Simulation summary

DFT-HSE06 run on rhombohedral PbMgC2O6 [R-3, rhombohedral] finished: ΔE_f = -1.78 eV/atom
PET-OMAD-S (machine-learned potential) run on ZnHgS2 [Pmn21] finished: ΔE_f = -0.44 eV/atom
PET-MAD-S 1.6 (machine-learned potential) run on HgZn4S4Te [R3m] finished: ΔE_f = -0.72 eV/atom
DFT-HSE06 run on BaSrMo2O8 [Pm] finished: ΔE_f = -2.50 eV/atom
DFT-r2SCAN run on hexagonal La2ZnNiSb2 [P-6m2, hexagonal] finished: ΔE_f = -0.89 eV/atom
WC run on triclinic LiInSnTe3Se [P1, triclinic] finished: ΔE_f = -0.42 eV/atom
DFT-r2SCAN run on Mg2PdAuAl [C2/c] finished: ΔE_f = -0.58 eV/atom
MS2 run on orthorhombic Ca3BrCl5 [Amm2, orthorhombic] (remark: doubtful: it includes the strain energy of another functional's geometry) finished: ΔE_f = -2.42 eV/atom
RPA@r2SCAN run on rhombohedral Cd2In3GaO8 [R-3m, rhombohedral] finished: ΔE_f = -1.75 eV/atom
DFT-PBEsol run on orthorhombic Ti5Co [Cmmm, orthorhombic] finished: ΔE_f = -0.13 eV/atom
MS2 run on monoclinic AlGaPSb [Cc, monoclinic] (remark: doubtful: it includes the strain energy of another functional's geometry) finished: ΔE_f = -0.35 eV/atom
r2SCAN+D3(BJ) run on zircon-type LaVO4 finished: ΔE_f = -3.29 eV/atom